{"formula": "RbBiO₂(001) surface", "sg": "No. 15", "case": "7.6 Å film", "xc": "PBEsol", "ionization potential (IP) [eV]": 4.39}
{"formula": "NbReS₄", "case": "Ta(Nb) in a sheet, 25% Ta", "xc": "PBE", "ionization potential (IP) [eV]": 5.74}